Simulation summary

Task: estimate the r²SCAN + harmonic transition-state theory result for one additional Cl atom incorporated in an amorphous Al60Ti40 matrix (mean over cells, no tunneling) (remark: not checked against measurements; a site's energy may be too low, if the glass itself settled; a most stable site has a host atom moved to another place, and a lower one may have been missed; the glass itself settled at a site, which makes this unsure; the chain of hops may not join up in DFT; mostly host atoms move at a saddle, so the prefactor is poor; for H in metallic glasses such barriers are mostly above the measured ones; a learned potential made the glass; may be off by several orders of magnitude).
Answer: decadic logarithm of the 25 °C diffusion constant in m²/s -43.0, decadic logarithm of the 100 °C diffusion constant in m²/s -35.7 and decadic logarithm of the 400 °C diffusion constant in m²/s -22.9